PBEsol on r²SCAN+rVV10 geometries predicts that a free-standing α-Al2O3(10-10) slab (corundum, R-3c) with 12 cation layers (indexed using lattice constants 4.8 × 4.8 × 13.0 Å, O-to-N exchange, 2 × (3 O out, 2 N in) per face per lateral cell of 62 Å²) (remark: not checked against measurements) has a surface energy (mean of both faces, relative to the crystal and free NH3 and H2O at 0 K) of 5.23 J m-2, an energy above bulk α (corundum, R-3c) plus free NH3 and H2O at 0 K of 837.2 meV per cation, a reaction energy per 3 O replaced by 2 N in the bare film, consuming NH3 and releasing H2O (negative if favorable) of 5.636 eV and a magnitude of the vacuum-level step across the film of 0.00 eV.
RPBE predicts that tetragonal Mo5Si3 (I4/mcm) (W5Si3-type, (110)[001] shear, other stress components relaxed) has a τ_true(γ = 1.4%) of 1.44 GPa, a τ_true(γ = 3.5%) of 3.57 GPa, a τ_true(γ = 7%) of 6.95 GPa, a τ_true(γ = 10.5%) of 9.95 GPa, a τ_true(γ = 14%) of 12.5 GPa and a τ_true(γ = 17.5%) of 14.4 GPa.
RPBE-D3//r²SCAN+rVV10 predicts that SiH2(NEt2)2 adsorbed on Ge(100)-(2×1), with one H on each dimer atom (coverage 0.39 per nm², intact) (remark: not checked against measurements) has an E_slab+ads − E_slab − E_ads,free of -0.54 eV.
PBEsol on rescaled r²SCAN geometries predicts that a single O atom inserted into amorphous Ni50Zr50 (no ZPVE, mean of per-cell values) (remark: not checked against measurements; a site's energy may be too low, if the glass itself settled; a most stable site has a host atom moved to another place, and a lower one may have been missed; a learned potential made the glass) has an energy of solution per solute atom at the most favorable site with respect to gas-phase triplet O2 of -5.12 eV.